Calculated properties

[MACE-MPA-0 (machine-learned potential)] CuPt-ordered InGaAs2 (R3m), (11-20) surface, 6.3 Å film: surface energy = 0.48 J/m2
[PET-OMat-S (machine-learned potential)] PtPdSn8 (C222), (100)-oriented surface, 9.8 Å thick film: surface energy = 0.62 J/m2